Simulation summary

## Ag diffusion in bulk Ir
RPBE results
remark: the same calculation in r2SCAN missed its lab check
energy difference between substitutional Ag and the most stable state of Ag there: 0.00 eV
energy of the Ag–vacancy pair on the Ir lattice sites above the Ag ground-state configuration there: 1.36 eV

## Ag diffusion along the Σ11 (113)[1-10] symmetric tilt grain boundary in fcc Cu
RPBE results
remark: the same calculation in r2SCAN missed its lab check
energy difference between substitutional Ag and the most stable state of Ag there: 0.00 eV
energy of the Ag–vacancy pair on the Cu lattice sites above the Ag ground-state configuration there: 0.58 eV